LAK on r2SCAN geometries gives a Zn atom (bonded to 4 O; 3.09 Å from the defect) at an O vacancy (charge +2; the missing O was bonded to 1 In and 2 Ga; nearest metals Ga at 2.4 Å, Zn at 2.7 Å, Ga at 2.7 Å, In at 2.8 Å and Zn at 2.8 Å) in non-crystalline InGaZnO<sub>4</sub> formed by cooling at 3 kelvin per picosecond (remark: such values missed their lab check; a learned potential made the glass) an electric quadrupole interaction constant C_Q(⁶⁷Zn) of 34.1 MHz.